Computed values

formula	symmetry	case	theory	result
V4Mo3	R-3	start: r²SCAN	G0W0@r2SCAN	G0W0 electron lifetime at 2 eV 9.1 fs; G0W0 electron inelastic mean free path at 2 eV 3.2 nm; G0W0 hole lifetime at 2 eV 4.6 fs; hot-hole inelastic mean free path λh at 2 eV from one-shot GW 0.8 nm; G0W0 electron inelastic mean free path at 5 eV 0.8 nm
SrPb2CdO6	R3	-	r²SCAN	shear elastic modulus 39 GPa; Young's modulus E 105 GPa
GaZr4N3	P63/mmc	-	r²SCAN	shear elastic modulus 120 GPa; Young's modulus E 298 GPa
TiTa3V2C	Fd-3m	-	r²SCAN	cell volume per atom 14.6 Å³ per atom